Formula & Space group & Case & Method & Remark & Result & experiment \\
\hline
wurtzite cadmium(II) telluride & - & - & PBE+D3(BJ) & doubtful: it includes the strain energy of another functional's geometry & ΔH$_f$ -0.33 eV atom⁻¹ & CdTe (zincblende, F-43m): formation enthalpy -100 kJ/mol \\
V4AgO10 & Cm & - & PBE+U & - & maximum spin magnetic moment on a single atom 1.020 Bohr magnetons & - \\
YNiBi & F-43m & on the lattice of YPtBi & PBE & doubtful: the smearing may have much effect on the result & lowest q = 0 optical phonon frequency ν$_{opt}$ (minus sign if imaginary) 108.0 1/cm & - \\
GaY$_2$As$_3$ & Cmcm & external pressure of 6 GPa & PBE & - & average DOS within approximately ±0.4 eV of the Fermi level 0.206 states/eV per atom & - \\